Calculated properties

DFT (PBEsol) run on Na3TaSSe3 in #160, on the lattice of Ag3TaSSe3 finished: lowest optical phonon at the zone centre (negative if imaginary) = -91.72 cm⁻¹, mean electronic relative permittivity = 3.517, long-wavelength refractive index (mean over directions) = 1.875, birefringence (extraordinary less ordinary index) = -0.055
optB88-vdW run on BaSr2CaS4 in #10 finished: hole mass (harmonic mean over directions) = 0.523 m_e